First-principles data

We ran r2SCAN+rVV10 shifted to the HSE06 gap on tetragonal AlGaBaSe4 in P4/nbm, #125 and found that its refractive index at 589 nm (across c) is 2.37 and its refractive index at 589 nm (along c) is 2.51.

We ran r2SCAN+rVV10 on rhombohedral Sn3EuCs4Se9 in R3, #146 and found that its mean Bader basin volume (Cs) is 38.7 Å³, its mean Bader basin volume (Eu) is 21.2 Å³, its mean Bader basin volume (Sn) is 21.4 Å³ and its mean Bader basin volume (Se) is 38.4 Å³.

We ran r2SCAN meta-GGA on tetragonal Ag2La4N in I4/mmm, #139 and found that its nearest neighbours (La–N) is 2.57 Å and its nearest neighbours (La–Ag) is 2.98 Å.

When Mg2Ga2Al in P4/mbm is calculated with r2SCAN meta-GGA (remark: metallic, and in good metals electrons carry most of the heat), the bulk over shear modulus is 2.36, the longitudinal sound speed is 5.04 km/s, the transverse sound speed is 2.62 km/s, the mean sound speed is 2.93 km/s, the Debye temperature is 328 K and the minimum lattice thermal conductivity is 0.81 W/(m K).

When rhombohedral In4MnCuS8 in R3m, #160 is calculated with r2SCAN meta-GGA, the log moment slope with log volume is 0.53 and the hydrostatic bulk modulus is 76.0 GPa.

We ran r2SCAN shifted to the HSE06 gap+SOC on rhombohedral InPb2TlBr6 in R3, #146 and found that its refractive index at long wavelengths is 2.23, its electronic permittivity is 4.99, its refractive index at 589 nm is 2.42, its birefringence at long wavelengths is 0.083, its birefringence at 589 nm is 0.110 and its onset of direct absorption at 1 per μm is 2.54 eV.

We ran r2SCAN+rVV10 shifted to the HSE06 gap on monoclinic Ga3KBr8 in C2/m, #12 and found that its refractive index at 589 nm (along b) is 1.88, its refractive index at 589 nm (at 35° from a) is 1.88 and its refractive index at 589 nm (at 37° from c) is 1.94.

We ran r2SCAN meta-GGA on monoclinic Cu3IrY3 in C2/m, #12 and found that its volume is 20 Å³ per atom.

When Sr4Pd3In in Pmm2 is calculated with r2SCAN meta-GGA, the plasma frequency is 2.91 eV, the rms Fermi velocity is 4.92 ×10⁵ m/s, the resistivity times mean free path is 31.0 ×10⁻¹⁶ Ω m², the lowest plasma frequency is 1.91 eV, the highest plasma frequency is 3.58 eV and the resistivity times mean free path along best axis is 21.7 ×10⁻¹⁶ Ω m².

We ran r2SCAN+rVV10 on monoclinic RuLa4Te3 in P2/c, #13 and found that its energy of formation is -1.4 eV per atom.

We ran r2SCAN meta-GGA on cubic Zn4Pd4Sr3 in I-43m, #217 and found that its states at the Fermi level per eV per atom of its element (Sr 4d) is 0.92, its states at the Fermi level per eV per atom of its element (Pd 4d) is 0.21 and its states at the Fermi level per eV per atom of its element (Zn 3d) is 0.011.

We ran HSE06 hybrid DFT on monoclinic CoCa2SbO6 in P21/m, #11 and found that its calculated least direct gap is 3.09 eV and its calculated band gap with spin-orbit coupling is 3.08 eV.